DFT results

At the r2SCAN level, an O atom (bonded to 2 In and 1 Ga; 3.13 Å from the defect) at an O vacancy holding one H (charge -1; as H on metal; the missing O was bonded to 2 In and 1 Ga; nearest metals Ga at 1.5 Å, In at 1.8 Å, In at 2.3 Å, Zn at 3.1 Å and Zn at 3.2 Å) in amorphous InGaZnO4 quenched at 3 K/ps (remark: such values missed their lab check; a learned potential made the glass; it may ionize in a larger cell; metals trap two of the electrons, and in HSE06 such forms are almost never as stable as charge +1) shows an electric quadrupole coupling constant C_Q of the O-17 nucleus of 4.65 MHz and an electric field gradient asymmetry parameter of 0.39.